Computed values

Task: estimate the B3LYP result for KCu7P8N16 in I-4, No. 82 (spin polarization neglected).
Answer: formation energy per atom -0.1 eV per atom

Task: estimate the r²SCAN result for Ti4AlCO2 in P63/mmc, No. 194.
Answer: formation energy per atom -1.8 eV per atom

Q: What does LDA give for HfPtSi in Pnma?
A: The formation energy per atom is -1.2 eV per atom.

Task: estimate the r²SCAN result for intermetallic Mg3Rh3In in R-3m, No. 166.
Answer: formation energy per atom -0.5 eV per atom